Simulation summary

crystal & space group & theory & result \\
\hline
PbZnSSe & P3m1 & DFT-PBEsol & lowest optical phonon at the zone centre (negative if imaginary) 47.08 cm⁻¹ \\
Hf$_{4}$PtAg & #123 & HISS & density of states within about 0.2 eV of the Fermi level 0.421 states/eV per atom; shear modulus (Hill average) 66.10 GPa; Young's modulus (Hill average) 170.8 GPa; elastic constant C11 238.6 GPa; elastic constant C12 80.53 GPa; elastic constant C13 108.8 GPa \\